First-principles data

lone Pd atom adsorbed on H-covered Si(100)-2×1 (two H per dimer, one on each Si atom), not restricted to non-reactive adsorption; HSE06+D3(BJ)//r²SCAN+rVV10 (remark: the same calculation in r2SCAN+rVV10 missed its lab check; an atom lies within the surface; it reacts with the surface, and a lower structure may well be missing); binding energy against the free atom (positive if bound): 3.63 eV
a single In adatom on α-cristobalite SiO2(101) with 2.4 OSiMe3 and 2.4 OH per nm², unreacted with the surface; rev-vdW-DF2 (remark: the same calculation in r2SCAN+rVV10 missed its lab check; an atom lies within the surface); binding energy against the free atom (positive if bound): 0.56 eV